Within HLE17, a (100)-oriented surface of MgZn2Se2Te in Imm2 (8.3-Å-thick slab) is found to have a conduction band minimum below the vacuum level of 4.23 eV.
A (110)-oriented surface of BaGeP2 in I-42d (5.1-Å-thick slab) was studied in r²SCAN+SOC, where its conduction band minimum below the vacuum level equals 2.86 eV.
Within HSE, the (100) surface of Hg3ZnSe4 in I-42m (15.0 Å film) is found to have a conduction band minimum below the vacuum level of 5.49 eV.
Within HSE, a (11-20)-oriented surface of ordered W0.5Mo0.5AlN2 in P3m1 (6.0-Å-thick slab) is found to have a conduction band minimum below the vacuum level of 3.27 eV.
Within GGA-PBEsol, a (100)-oriented surface of Ba2CdSb2 in Cmc21 (4.9-Å-thick slab) is found to have a conduction band minimum below the vacuum level of 1.57 eV.
A (010)-oriented surface of Ba2CaUO6 in P21/c (9.1-Å-thick slab) was studied in HSE, where its conduction band minimum below the vacuum level equals 2.21 eV.
Within HSE, a (010)-oriented surface of ordered Cd0.25Zn0.75S0.75Se0.25 in Cm (7.8-Å-thick slab) is found to have a conduction band minimum below the vacuum level of 3.42 eV.
Within GGA-PBEsol, the (100) surface of Li5CuO4 in P-1 (9.9 Å film) is found to have a conduction band minimum below the vacuum level of 3.20 eV.
Within GGA-PBEsol, a (100)-oriented surface of ordered Ge0.8Si0.2 in C2/m (5.7 Å thick hydrogen-passivated film) is found to have a conduction band minimum below the vacuum level of 3.30 eV.
Within HSE, a (100)-oriented surface of K2NiF4-type Ba2ZrO4 (4.2-Å-thick slab) is found to have a conduction band minimum below the vacuum level of 0.86 eV.
Within HSE, a (010)-oriented surface of AuSbS2 in P-1 (11.6-Å-thick slab) is found to have a conduction band minimum below the vacuum level of 4.23 eV.
Within HSE, a (100)-oriented surface of MgBeZn2O4 in I-42m (6.6-Å-thick slab) is found to have a conduction band minimum below the vacuum level of 5.38 eV.
A (11-20)-oriented surface of ordered Cd0.8Zn0.2Se0.2Te0.8 in R3m (8.9-Å-thick slab) was studied in vdW-DF3-opt2, where its conduction band minimum below the vacuum level equals 4.23 eV.
Within r²SCAN, a (110)-oriented surface of LaAgInGa in F-43m (5.0-Å-thick slab) is found to have a conduction band minimum below the vacuum level of 3.32 eV.
A (110)-oriented surface of ordered Mg0.5Zn0.5Te in I-42d (15.5-Å-thick slab) was studied in r²SCAN, where its conduction band minimum below the vacuum level equals 3.15 eV.
Within LDA, a (001)-oriented surface of RbBS3 in P21/c (11.2-Å-thick slab) is found to have a conduction band minimum below the vacuum level of 2.93 eV.
A (110)-oriented surface of cubic lithium sulfide (8.0-Å-thick slab) was studied in vdW-DF, where its conduction band minimum below the vacuum level equals 1.61 eV.
A (001) film of protactinium tetrachloride (PaCl4) (thickness ≈ 8 Å, I substituted for the outermost Cl) was studied in HISS, where its conduction band minimum below the vacuum level equals 3.94 eV.
Within r²SCAN+D3(BJ)-ATM, a (110)-oriented surface of lithium gallate (LiGaO2) in I-42d (4.7-Å-thick slab) is found to have a conduction band minimum below the vacuum level of 3.04 eV.
Within LDA, a (010)-oriented surface of BaAgBiTe3 in P21/m (9.0-Å-thick slab) is found to have a conduction band minimum below the vacuum level of 3.82 eV.
Within HISS+SOC, a (11-20)-oriented surface of ULa2O6 in P-3m1 (3.9-Å-thick slab) is found to have a conduction band minimum below the vacuum level of 2.24 eV.
Within optB88-vdW, a sheet of ordered W0.5Mo0.5S1.5Se0.5 in Pmc21 (2L) (remark: doubtful) is found to have a conduction band minimum below the vacuum level of 4.70 eV.
Within r²SCAN, a sheet of ordered MoSe1.5Te0.5 (remark: doubtful) is found to have a conduction band minimum below the vacuum level of 4.24 eV.
Within r²SCAN+rVV10, the (010) surface of Cu2ZnSiO4 in C2/m (4.2 Å film) is found to have a conduction band minimum below the vacuum level of 4.26 eV.